Simulation summary

Calculations on Ag$_{2}$BiGeO$_{5}$ (Cc, no. 9) with r2SCAN+rVV10 yield a maximum magnetic moment on an individual atom of 0.36 μB, a μ_0M_s of 0.00 T and an E(lowest non-FM order) − E(FM) of -25 meV per magnetic atom.
With r2SCAN, we obtain for ScRh$_{3}$O$_{6}$ (Pc, no. 7) a formation enthalpy of -1.6 eV per atom.
With a fit to the RPA's screening (on r2SCAN's bands), we obtain for NaSrSb (P-62m) a screening wavenumber of 1.10 Å⁻¹.
Calculations on the ($\bar{1}$11) facet of Tl$_{2}$Re$_{3}$Cl$_{18}$ (P1, no. 1) with r2SCAN+rVV10 (remark: may be polar) yield a specific surface energy of 0.1 J m⁻².
With r2SCAN, we obtain for the (3$\bar{2}$$\bar{1}$2) facet of Ti$_{6}$FeC$_{7}$ (R$\bar{3}$, no. 148) a specific surface energy of 1.6 J m⁻².
Calculations on RuO3 (P21) with r2SCAN+rVV10 yield a formation enthalpy of -0.7 eV per atom.
Calculations on MnFe(PO$_{4}$)$_{2}$ (Pmc2$_{1}$, no. 26) with r2SCAN+U yield a maximum magnetic moment on an individual atom of 3.98 μB, a μ_0M_s of 0.00 T and an E(lowest non-FM order) − E(FM) of -32 meV per magnetic atom.
With r2SCAN+rVV10, we obtain for AgTiIO$_{6}$ (P312, no. 149) a bulk elastic modulus of 89 GPa.